With r²SCAN+rVV10, we obtain for a surface Pt atom (bonded to 9 Pt, and to 2 C of the adsorbate; 0.2 Å above the adsorbate-free surface's top heavy atom) beside intact adsorbed hexafluoroacetylacetone (enol) on uncovered (111) face of platinum (adsorbed at a surface density of 0.94 × 10¹⁴ per cm²) a Pt-Pt bond length (min) of 2.72 Å, an upper end of the Pt–Pt bond-length range of 3.03 Å, a minimum Pt–C bond distance to the adsorbed species of 2.16 Å and a d<sub>max</sub>(Pt–C) to the adsorbate of 2.24 Å.